* tetragonal MgTi$_2$Nb [P4/mmm, no. 123], (110) surface, 11.7 Å film: DFT-r2SCAN work function φ 4.28 eV